First-principles data

crystal	case	functional	remark	⁶⁷Zn NMR quadrupolar coupling parameter C_Q [MHz]	asymmetry ηQ of the quadrupole coupling tensor
amorphous In-Ga-Zn-O (In:Ga:Zn = 5:1:6)	Zn atom (bonded to 5 O at 1.95 to 2.30 Å), melt-quench model no. 2, without defects	r²SCAN	such values missed their lab check; a learned potential made the glass	-14.6	0.54